{"compound": "BaY₃Ru", "space_group": "P6₃/mmc, No. 194", "system": "(101̄0) facet, 20.2 Å thick film", "method": "HISS", "calculated band-gap energy [eV]": 0.00}
{"compound": "CaTiP₂O₈", "space_group": "C2/m, No. 12", "system": "Si dopant on a P site, 1 of 6 replaced", "method": "TM", "M_tot per cell [Bohr magnetons]": 1, "highest spin moment of any atom [Bohr magnetons]": 0.569}
{"compound": "V₈CdIr₇", "space_group": "Fmmm, No. 69", "system": "dopants on nearby sites", "method": "DFT-PBEsol", "density of states within about 0.4 eV of the Fermi energy [states/eV per atom]": 0.916}
{"compound": "Bi₂Si₃O₉", "space_group": "P6₃/m, No. 176", "system": "Ag dopant on a Bi site, 1 of 4 replaced", "method": "MS0", "remark": "doubtful: it includes the strain energy of another functional's geometry", "substitution energy [eV]": 4.92}
{"compound": "TiMo4", "space_group": "R-3m", "method": "rev-vdW-DF2", "remark": "doubtful: it includes the strain energy of another functional's geometry", "formation energy per atom [eV/atom]": -0.14}
{"compound": "AsSeCl", "space_group": "P3m1, No. 156", "system": "2D form, 2-layer", "method": "mTASK", "remark": "doubtful", "E_vac − E_VBM [eV]": 4.22}
{"compound": "Sc8SiAs3Te4", "space_group": "R-3m", "system": "neutral As-on-Sc antisite (next to 3 As and 3 Te), 32-atom cell, from the pure elements", "method": "DFT (LDA)", "remark": "doubtful: it includes the strain energy of another functional's geometry", "ΔE_f [eV]": 3.42}
{"compound": "Pd₆CuSn₂", "space_group": "P4₂/mnm, No. 136", "system": "In dopant on a Pd site (13-fold site), 1 of 24 replaced", "method": "DFT-PBEsol", "density of states within about 0.4 eV of the Fermi energy [states/eV per atom]": 0.413}
{"compound": "InGa4AlAs6", "space_group": "Pm", "system": "neutral Ga-on-Al antisite, 48-atom cell, from the pure elements", "method": "r²SCAN+D3(BJ)", "ΔE_f [eV]": 0.31}
{"compound": "Ni₃Si", "space_group": "Pm3̄m, No. 221", "system": "Ir dopant on a Si site, 1 of 8 replaced", "method": "optB88-vdW", "remark": "doubtful: it includes the strain energy of another functional's geometry", "substitution energy [eV]": 2.42}
{"compound": "TiCoNiZn", "space_group": "F4̄3m, No. 216", "system": "(110) facet, 8.1 Å thick film", "method": "SevenNet-l3i5 (machine-learned potential)", "surface energy γ [J/m2]": 1.46}
{"compound": "ordered Ta₀.₂₅Nb₀.₇₅Ru₃", "space_group": "Im3̄m, No. 229", "method": "DFT-PBEsol", "polycrystalline longitudinal elastic wave velocity v_l [km/s]": 6.364, "polycrystalline transverse sound velocity [km/s]": 3.461, "Debye temperature Θ_D from the average sound velocity [K]": 473.7}